Simulation summary

With TASK, we obtain for Ti on Si's site with added H near the interface of nitrided SiO2 on the polar faces of 4H-SiC (3.1 Å deep on the 4H-SiC side of interface 1, nitrided SiO2/Si-face 4H-SiC(0001)) (remark: one site in one model; its depth differs with its charge; not checked against measurements) a transition level above valence band of 4H-SiC (+1/-1) of 0.99 eV.